{"formula": "GaZn2PN4", "sg": "I-4", "xc": "r²SCAN", "remark": "without LO-TO splitting", "highest phonon wavenumber at q = 0 (without LO–TO splitting) [1/cm]": 884}
{"formula": "Na2AgCl3", "sg": "I4/mmm", "case": "(100) surface, 7.8 Å film", "xc": "AM05", "CBM depth below vacuum [eV]": 2.44}